Calculations on the reaction Zr* + 4 F* + 3 Si(CH3)3(OCH3)(g) → Zr vacancy + ZrF(OCH3)3(g) + 3 SiF(CH3)3(g) at a top Zr atom (originally bonded to 6 F) on amorphous ZrF4 (1.39 nm² cell) with rev-vdW-DF2//r2SCAN+rVV10 (remark: r2SCAN+rVV10 missed its lab check on which materials etch; one site of one small amorphous model) yield an overall reaction energy per atom removed of 2.14 eV. With HSE06-D3(BJ)//r2SCAN+rVV10, we obtain for the reaction Al* + 3 HCl(g) + 2 NMe3(g) → Al vacancy holding 3 H + AlCl3(NMe3)2(g) at a top Al atom (originally bonded to 3 O) on bare (0001) surface of α-Al2O3 (1.37 nm² surface cell) (remark: not checked against measurements) an overall reaction energy per atom removed of -3.82 eV. Calculations on the reaction Ga* + 3 F* + 2 NH3(g) → Ga vacancy + GaF(NH2)2(g) + 2 HF(g) at a top Ga atom (originally bonded to 5 F) on fivefold site on the (01-12) surface of GaF3 (2.01 nm² surface cell) with r2SCAN+rVV10 (remark: this method missed its lab check on which materials etch) yield an overall reaction energy per atom removed of 5.51 eV. With rev-vdW-DF2//r2SCAN+rVV10, we obtain for the reaction Al* + 3 F* + 3 SiI4(g) → Al vacancy + AlI3(g) + 3 SiFI3(g) at a top Al atom (originally bonded to 6 F) on α-AlF3(01-12) at its sixfold site (1.92 nm² cell) (remark: r2SCAN+rVV10 missed its lab check on which materials etch) an overall reaction energy per atom removed of 4.32 eV. With ωB97M-V//r2SCAN+rVV10, we obtain for the reaction Sn* + 4 F* + 2 Hdmae(g) → Sn vacancy + SnF2(dmae)2(g) + 2 HF(g) (dmae = 2-dimethylaminoethoxide) at a top Sn atom (originally bonded to 6 F) on SnF4(001) surface (1.65 nm² surface cell) (remark: r2SCAN+rVV10 missed its lab check on which materials etch) an overall reaction energy per atom removed of 3.00 eV. With rev-vdW-DF2//r2SCAN+rVV10, we obtain for the etch reaction LaCl3(s) + 3 iPrOH(g) → La(OiPr)3(g) + 3 HCl(g) of bulk solid phase of LaCl3 (P63/m) (remark: only r2SCAN+rVV10 has a lab check's verdict) an overall reaction energy per atom removed of 4.67 eV. With RPBE//r2SCAN+rVV10, we obtain for the reaction Fe* + 2 HCl(g) + 2 PMe3(g) → FeCl2(PMe3)2(g) + H2(g) at the added Fe atom (originally bonded to 4 Fe) on Fe(110) with a single adatom (1.44 nm² surface cell) (remark: not checked against measurements) an overall reaction energy per atom removed of -2.08 eV. Calculations on the etch reaction 1/2 Y2O3(s) + 3 HCl(g) + 2 NH3(g) → YCl3(NH3)2(g) + 1.5 H2O(g) of bulk Y2O3 (Ia-3) with rev-vdW-DF2//r2SCAN+rVV10 (remark: only r2SCAN+rVV10 has a lab check's verdict) yield an overall reaction energy per atom removed of -1.43 eV. With r2SCAN+rVV10, we obtain for the etch reaction MnCl2(s) + 2 H2(g) → MnH2(g) + 2 HCl(g) of bulk MnCl2 (R-3m) an overall reaction energy per atom removed of 6.01 eV. With HSE06-D3(BJ)//r2SCAN+rVV10, we obtain for the reaction Hf* + 4 F* + CH3OH(g) → Hf vacancy + HfF3(OCH3)(g) + HF(g) at a top Hf atom (originally bonded to 6 F; already out on the surface, 6.3 Å from its lattice site) on fluorinated m-HfO2(-111) with 18.3 F/nm² (restructured surface, 1.31 nm² supercell) (remark: r2SCAN+rVV10 missed its lab check on which materials etch; the surface has many rebuilt forms, and lower ones may exist; the surface is metastable, as it has a lower form) an overall reaction energy per atom removed of 2.78 eV. Calculations on the reaction Cd* + 2 F* + 2 C2H6(g) → Cd vacancy + Cd(C2H5)2(g) + 2 HF(g) at a top Cd atom (originally bonded to 7 F) on CdF2(111) surface (1.50 nm² surface cell) with r2SCAN+rVV10 (remark: this method missed its lab check on which materials etch) yield an overall reaction energy per atom removed of 6.50 eV. Calculations on the reaction Zr* + 4 F* + 4 SiH4(g) → Zr vacancy + ZrH4(g) + 4 SiH3F(g) at a top Zr atom (originally bonded to 6 F) on β-ZrF4(-111) (1.80 nm² cell) with ωB97M-V//r2SCAN+rVV10 (remark: r2SCAN+rVV10 missed its lab check on which materials etch) yield an overall reaction energy per atom removed of 7.51 eV. With ωB97M-V//r2SCAN+rVV10, we obtain for the reaction Sn* + 4 iPrOH(g) → Sn vacancy holding 4 H + Sn(OiPr)4(g) at a top Sn atom (originally bonded to 5 O) on bare rutile SnO2(110) (1.29 nm² cell) (remark: r2SCAN+rVV10 missed its lab check on which materials etch; sensitive to the slab's thickness) an overall reaction energy per atom removed of -0.63 eV. With ωB97M-V//r2SCAN+rVV10, we obtain for the reaction Sc* + 3 F* + 2 CF3COOH(g) → Sc vacancy + ScF(CF3COO)2(g) + 2 HF(g) at a top Sc atom (originally bonded to 5 F) on fivefold site on the (100) surface of ScF3 (1.62 nm² surface cell) (remark: r2SCAN+rVV10 missed its lab check on which materials etch; includes a rearrangement of the surface; the vacancy's form may be peculiar to r2SCAN+rVV10) an overall reaction energy per atom removed of 5.00 eV.